Formula; Case; Functional; Remark; Result
amorphous gallium zinc oxide with an atomic Ga:Zn ratio of 1:2; "Zn atom (bonded to 4 O; 3.56 Å from the defect) at interstitial H (charge +1; as a hydroxyl; nearest metals Zn at 2.2 Å, Ga at 2.5 Å, Zn at 2.5 Å, Zn at 2.9 Å and Ga at 3.0 Å)"; LAK on r²SCAN geometries; "such values missed their lab check; a learned potential made the glass; the sign means little, as η is near 1"; QCC C_Q for Zn-67 -19.7 MHz
a-In–Ga–Zn–O with cation ratio In:Ga:Zn = 2:1:3; "Zn atom (bonded to 4 O; 2.45 Å from the defect) at interstitial H (charge -1; as a hydroxyl; nearest metals Zn at 2.4 Å, Zn at 2.5 Å, Ga at 2.5 Å, In at 2.8 Å and Ga at 3.0 Å)"; r2SCAN; "such values missed their lab check; a learned potential made the glass; metals trap two of the electrons, and in HSE06 such forms are almost never as stable as charge +1; includes a lasting rearrangement of the glass"; "QCC C_Q for Zn-67 36.4 MHz; η (EFG) 0.55"
amorphous gallium zinc oxide with an atomic Ga:Zn ratio of 1:5; "Zn atom (bonded to 4 O; 3.92 Å from the defect) at an O vacancy holding one H (charge +1; as H on metal; the missing O was bonded to 1 Ga and 3 Zn; nearest metals Zn at 1.9 Å, Ga at 2.0 Å, Zn at 2.0 Å, Zn at 2.4 Å and Zn at 3.1 Å)"; r2SCAN; "such values missed their lab check; a learned potential made the glass"; "QCC C_Q for Zn-67 13.8 MHz; η (EFG) 0.82"
amorphous gallium zinc oxide with an atomic Ga:Zn ratio of 1:1; "Zn atom (bonded to 3 O; to 4 O without the defect; 1.62 Å from the defect) at an O vacancy (charge 0; the missing O was bonded to 1 Ga and 2 Zn; nearest metals Ga at 1.5 Å, Zn at 1.6 Å, Zn at 1.7 Å, Zn at 3.5 Å and Zn at 3.6 Å)"; r2SCAN; "such values missed their lab check; a learned potential made the glass"; "QCC C_Q for Zn-67 15.9 MHz; η (EFG) 0.85"
a-In–Ga–Zn–O with cation ratio In:Ga:Zn = 1:2:1; "Zn atom (bonded to 4 O; 3.93 Å from the defect) at interstitial H (charge -1; as a hydroxyl; nearest metals Ga at 2.5 Å, In at 2.7 Å, In at 3.0 Å, Ga at 3.1 Å and Zn at 3.1 Å)"; r2SCAN; "such values missed their lab check; a learned potential made the glass; it may ionize in a larger cell; metals trap two of the electrons, and in HSE06 such forms are almost never as stable as charge +1; the sign means little, as η is near 1"; "QCC C_Q for Zn-67 -19.7 MHz; η (EFG) 0.90"
amorphous gallium zinc oxide with an atomic Ga:Zn ratio of 5:1; "Zn atom (bonded to 4 O; 3.59 Å from the defect) at an O vacancy (charge +2; the missing O was bonded to 3 Ga; nearest metals Ga at 1.5 Å, Ga at 2.0 Å, Ga at 2.8 Å, Ga at 3.0 Å and Ga at 3.4 Å)"; LAK on r²SCAN geometries; "such values missed their lab check; a learned potential made the glass; the sign means little, as η is near 1"; QCC C_Q for Zn-67 8.8 MHz
amorphous indium zinc oxide with an atomic In:Zn ratio of 1:3; Zn atom (bonded to 4 O at 1.92 to 2.05 Å), melt-quench model no. 6, without defects; r²SCAN with semicore states; "such values missed their lab check; a learned potential made the glass"; QCC C_Q for Zn-67 -18.3 MHz
a-In–Ga–Zn–O with cation ratio In:Ga:Zn = 3:2:1; "Zn atom (neighbours O at 1.92, 1.93, 2.02 and 2.03 Å; nearest metal Zn at 2.74 Å; 2.27 Å from the defect) at interstitial H (charge +1; as a hydroxyl; nearest metals Zn at 2.3 Å, In at 2.4 Å, In at 2.6 Å, In at 2.7 Å and In at 3.5 Å)"; LAK on r²SCAN geometries; "such values missed their lab check; a learned potential made the glass"; "QCC C_Q for Zn-67 -22.6 MHz; η (EFG) 0.89"
amorphous indium zinc oxide with an atomic In:Zn ratio of 1:5; "Zn atom (bonded to 4 O; 2.52 Å from the defect) at interstitial H (charge +1; as a hydroxyl; nearest metals Zn at 2.2 Å, Zn at 2.3 Å, Zn at 2.4 Å, Zn at 2.5 Å and Zn at 2.6 Å)"; r2SCAN; "such values missed their lab check; a learned potential made the glass; the sign means little, as η is near 1"; "QCC C_Q for Zn-67 -11.1 MHz; η (EFG) 0.91"
amorphous gallium zinc oxide with an atomic Ga:Zn ratio of 2:1; Zn atom (bonded to 4 O at 1.89 to 2.25 Å), melt-quench model no. 7, without defects; r²SCAN with semicore states; "such values missed their lab check; a learned potential made the glass"; QCC C_Q for Zn-67 43.3 MHz
a-In–Ga–Zn–O with cation ratio In:Ga:Zn = 1:3:6; Zn atom (bonded to 4 O at 1.91 to 2.08 Å), melt-quench model no. 6, without defects; LAK on r²SCAN geometries; "such values missed their lab check; a learned potential made the glass"; QCC C_Q for Zn-67 -23.1 MHz
amorphous In-Zn oxide (In:Zn = 1:2); "Zn atom (bonded to 4 O; 2.87 Å from the defect) at interstitial H (charge +1; as a hydroxyl; nearest metals Zn at 2.2 Å, In at 2.5 Å, In at 2.7 Å, Zn at 2.8 Å and Zn at 2.9 Å)"; HSE06 on r²SCAN geometries; "such values missed their lab check; a learned potential made the glass"; QCC C_Q for Zn-67 21.8 MHz